Calculated properties

Calculations on an O atom (bonded to 2 In and 2 Zn; 3.26 Å from the defect) at interstitial H (charge +1; as a hydroxyl; nearest metals Ga at 2.3 Å, Zn at 2.5 Å, Zn at 2.5 Å, In at 2.6 Å and Zn at 2.7 Å) in amorphous InGaZnO4 with DFT-r2SCAN (remark: such values missed their lab check; a learned potential made the glass) yield a quadrupole coupling C_Q of ¹⁷O of 3.32 MHz and a field-gradient asymmetry η of 0.19.